1. CrTi₂N₃ (chromium titanium nitride) (space group C2/m), (131) facet: r²SCAN surface energy 1.3 J/m2
2. Heusler Cu2TiIn (space group Fm-3m), (331) surface: r²SCAN surface energy 1.6 J/m2
3. Ni₈C (nickel carbide) (space group C2/m), (001) facet: GGA-PBEsol surface energy 1.1 J/m2
4. Al1 In2 Li3 S10 Zn4 (space group P1), (301) facet: r2SCAN+rVV10 (remark: may be polar) surface energy 0.8 J/m2
5. BeGeSi29N40 (space group P1), (10-1) surface: r²SCAN (remark: may be polar) surface energy 2.5 J/m2
6. intermetallic NiRh₂Bi₆ (space group P2₁/c), (111̄) facet, no spin: r²SCAN surface energy 0.7 J/m2
7. SrCu2Si (space group P63/mmc), (10-13) surface: r²SCAN surface energy 1.0 J/m2
8. AgBiS₂ (silver bismuth sulphide) (space group Pnma), (101) facet: r2SCAN+rVV10 surface energy 0.5 J/m2
9. B1 Be2 Li1 O4 (space group I4̄2m), (103) facet: r²SCAN surface energy 1.5 J/m2
10. Mo1 S4 Te2 Ti2 (space group P2₁/m), (001) facet: r2SCAN+rVV10 surface energy 0.2 J/m2
11. RaNi₂P₄ (radium nickel phosphide) (space group Immm), (121) facet, no spin: r²SCAN surface energy 0.6 J/m2
12. Si2C3H6 (space group R-3c), (10-14) surface: r²SCAN surface energy 0.6 J/m2
13. ZnBe₃Te₄ (zinc beryllium telluride) (space group P3m1), (011̄1) facet: r2SCAN+rVV10 (remark: may be polar) surface energy 0.5 J/m2
14. MoAlSi (molybdenum aluminum silicide) (space group C2), (131̄) facet: r²SCAN surface energy 2.0 J/m2
15. chalcopyrite InAlAs2 (space group I-42d), (101) surface: r2SCAN+rVV10 surface energy 1.0 J/m2
16. PbCdBr₄ (lead cadmium bromide) (space group P2/c), (100) facet: r2SCAN+rVV10 surface energy 0.3 J/m2
17. ZrSi2-type hafnium disilicide, (001) facet: r²SCAN surface energy 1.5 J/m2
18. wurtzite aluminium antimonide, (101̄3) facet: r2SCAN+rVV10 surface energy 0.8 J/m2
19. Y₇Ga₁₆Sb (yttrium gallium antimonide) (space group Cm), (111̄) facet: r²SCAN surface energy 0.9 J/m2
20. Cu3 Ge4 Ni9 P2 (space group P6̄2m), (101̄3) facet, no spin: r²SCAN surface energy 1.1 J/m2
21. CsLiMoO4 (space group F-43m), (100) surface: r2SCAN+rVV10 surface energy 0.4 J/m2
22. CoV3N4 (space group P63/mmc), (10-12) surface: r²SCAN surface energy 2.6 J/m2
23. Cd7 Mg8 P32 Pb1 Sn16 (space group P4̄), (101) facet: r²SCAN surface energy 0.7 J/m2
24. Sr2Pd2Au15 (space group R-3m), (12-32) surface: r²SCAN surface energy 0.9 J/m2